Calculated properties

Q: What does r2SCAN meta-GGA give for CrMn5N2 [Cmmm]?
A: The net magnetic moment μ is 0.88 Bohr magnetons per atom.

Task: estimate the r2SCAN meta-GGA result for Al4 Ni3 O9 [P-1].
Answer: net magnetic moment μ 0.00 Bohr magnetons per atom

Q: What does r2SCAN+rVV10 give for Cu2 Ge1 S3 Te1 Zn1 [Cm]?
A: The net magnetic moment μ is 0.00 Bohr magnetons per atom.

Task: estimate the HSE06+D3 result for As1 Se1 Si1 [Pnna].
Answer: net magnetic moment μ 0.00 Bohr magnetons per atom